- TiNb2Ni2Ru (I4/mmm): PET-OMat-S (machine-learned potential) (remark: doubtful: the cell and its end members may not have kept one structure) energy of mixing ΔE_mix (reference states: TiNb2Ru3 and TiNb2Ni3, both in space group P4/mmm) -1.936 meV/atom